{"formula": "AlAuLa", "sg": "Imm2", "case": "wavelength: 633, thickness: 10", "xc": "r2SCAN meta-GGA", "C* value in CIELAB colour space": 1, "fraction of incident solar radiation absorbed by a flat surface [%]": 44, "luminous transmittance in daylight (10 nm film) [%]": 25, "hyperbolic bandwidth [eV]": 0.00, "reflectance contrast between polarisations at 633 nm [points]": 3}